Calculated properties

Within rigid-ion Morse (force field), GeSiO4 (Cmmm) (+2.4% uniaxial strain along [001]) is found to have a cell volume per atom of 8.9 A^3/atom.
tetragonal RuNiAl2 intermetallic (P4mm, no. 99) (uniaxially strained by +1% along [001]) was studied in SevenNet-l3i5 (machine-learned potential), where its cell volume per atom equals 13.0 A^3/atom.